First-principles data

Crystal, Symmetry, Method, Birefringence, Refractive index
Li2PdI6, C2/m, "r²SCAN, of the electrons alone, at long wavelengths", 1.588, 2.649
tetragonal CdAu2Se4, "P-4, tetragonal", "r²SCAN, of the electrons alone, at long wavelengths", 1.023, 3.325
monoclinic In2TeSeCl2, "Cm, monoclinic", "r²SCAN, of the electrons alone, at long wavelengths", 0.356, 2.246
monoclinic Pb3(CN2)S2, "C2/m, monoclinic", "r²SCAN, of the electrons alone, at long wavelengths", 0.473, 2.930
monoclinic USb2O6, "C2/m, monoclinic", "r²SCAN, of the electrons alone, at long wavelengths", 0.249, 2.293
tetragonal BeCN2, "I-4m2, tetragonal", "HSE06, of the electrons alone, at long wavelengths", 0.638, 1.854
BiSbTeSe2, P21/m, "r²SCAN, of the electrons alone, at long wavelengths", 1.253, 4.593
orthorhombic LuTeI, "Cmcm, orthorhombic", "r²SCAN, of the electrons alone, at long wavelengths", 0.503, 2.357